When CoAgNi6 [P2/m] is calculated with SevenNet-l3i5 (machine-learned potential), the formation energy is 0.2 eV/atom.

We ran PET-OMat-S (machine-learned potential) on Pd9InSn2 [P4/mmm] and found that its formation energy is -0.5 eV/atom.

When Zr2Re2STe7 [P3m1] is calculated with r2SCAN+rVV10, the formation energy is -0.5 eV/atom.

We ran r²SCAN on Ti3Ni3PtAs4 [Cm] and found that its formation energy is -0.8 eV/atom.

We ran rVV10 on Bi$_3$Ag$_2$Au$_4$ [C2/m] (remark: doubtful: it includes the strain energy of another functional's geometry) and found that its formation energy is 0.1 eV/atom.

We ran HSE06 on Zr2TeSe [P-6m2] (remark: doubtful: it includes the strain energy of another functional's geometry) and found that its formation energy is -1.2 eV/atom.

When InAlCdS$_2$Te$_2$ [C2] is calculated with AM05 (remark: doubtful: it includes the strain energy of another functional's geometry), the formation energy is -0.5 eV/atom.

When TiPtNiMg [F-43m] is calculated with r²SCAN, the formation energy is -0.7 eV/atom.

When MnNi6Ga [P-6m2] is calculated with LDA, the formation energy is -0.2 eV/atom.

We ran rev-vdW-DF2 on Ga$_2$BN$_2$Sb [P3m1] and found that its formation energy is -0.1 eV/atom.

We ran PBEsol on Sr6ZnIn [Cmmm] and found that its formation energy is -0.2 eV/atom.

We ran MACE-MPA-0 (machine-learned potential) on Pb3Sn2HgTe6 [C2/m] and found that its formation energy is -0.3 eV/atom.

We ran WC on TlSbF$_8$ [Amm2] (remark: doubtful: it relaxed to a cell whose proportions differ from the given one's by over 8%) and found that its formation energy is -1.9 eV/atom.

When ordered HgSe$_{0.375}$Te$_{0.625}$ [P3m1] is calculated with MS-PBEl (remark: doubtful: it includes the strain energy of another functional's geometry), the formation energy is -0.2 eV/atom.

When HfTe2 [P63mc] is calculated with r2SCAN+rVV10, the formation energy is -1.0 eV/atom.

We ran LDA on NiCoRuV [Pmmm] and found that its formation energy is -0.2 eV/atom.

We ran rev-vdW-DF2 on Al$_5$NAs$_2$Sb$_2$ [R3m] (remark: doubtful: it includes the strain energy of another functional's geometry) and found that its formation energy is -0.2 eV/atom.

When Rh2Sn3Pb [Fmm2] is calculated with rMS-RPBEl, the formation energy is -0.3 eV/atom.

When GaIn$_7$P$_5$Sb$_3$ [R3m] is calculated with r²SCAN, the formation energy is -0.3 eV/atom.

When In$_5$N$_3$P$_2$ [R3m] is calculated with BEEF-vdW (remark: doubtful: it includes the strain energy of another functional's geometry), the formation energy is 0.2 eV/atom.

When GaZn$_3$Au$_4$Ba$_2$ [P$\bar{4}$m2] is calculated with WC (remark: doubtful: it includes the strain energy of another functional's geometry), the formation energy is -0.5 eV/atom.

When Ca2MgNi4Sn3 [P-4m2] is calculated with SevenNet-0 (machine-learned potential), the formation energy is -0.4 eV/atom.

When AlCuS$_2$ [R3m] is calculated with GAM (remark: doubtful: it includes the strain energy of another functional's geometry), the formation energy is -0.3 eV/atom.

We ran LDA on YCaSe$_2$ [R$\bar{3}$m] (remark: doubtful: it includes the strain energy of another functional's geometry) and found that its formation energy is -2.0 eV/atom.